Calculated properties

beta-Si3N4, O–Mg complex (O(i)–Mg(Si)), q = -2; r2SCAN (remark: such values missed their lab check); N 1s binding energy shift relative to defect-free bulk in the initial-state approximation (single atom 1.5 Å from the defect centre): 0.02 eV; average change in nitrogen 1s binding energy from its perfect-crystal value for 2 atoms 2.2 Å from the defect center (initial-state approximation): -2.80 eV; average change in silicon 2p binding energy from its perfect-crystal value for 2 atoms 2.7 Å from the defect center (initial-state approximation): -0.97 eV; N 1s binding energy shift relative to defect-free bulk in the initial-state approximation (single atom 2.9 Å from the defect centre): -2.54 eV; average change in silicon 2p binding energy from its perfect-crystal value for 2 atoms 3.0 Å from the defect center (initial-state approximation): -1.46 eV; average change in silicon 2p binding energy from its perfect-crystal value for 2 atoms 3.1 Å from the defect center (initial-state approximation): -1.46 eV
hexagonal GaN, interstitial Pt atom (Pt(i)), q = 0; r2SCAN (remark: such values missed their lab check); N 1s binding energy shift relative to defect-free bulk in the initial-state approximation (single atom 2.0 Å from the defect centre): -0.44 eV; N 1s binding energy shift relative to defect-free bulk in the initial-state approximation (single atom 2.1 Å from the defect centre): -0.42 eV; N 1s binding energy shift relative to defect-free bulk in the initial-state approximation (single atom 2.5 Å from the defect centre): -0.02 eV; N 1s binding energy shift relative to defect-free bulk in the initial-state approximation (single atom 2.9 Å from the defect centre): -0.03 eV; N 1s binding energy shift relative to defect-free bulk in the initial-state approximation (single atom 3.2 Å from the defect centre): 0.32 eV; initial-state N 1s core-level binding energy shift relative to the pristine crystal, averaged over 2 atoms at 3.4 Å from the defect center (lower value of 2 inequivalent site types at that distance): -0.14 eV